DFT results

orthorhombic Ni₂Se (nickel selenide) (Cmcm, no. 63) | hybrid DFT (HSE06) | calculated band gap: 0.00 eV